Computed values

crystal	space group	theory	formation energy [eV/atom]
trigonal CdHgSSe	P3m1	DFT-PBEsol	-0.39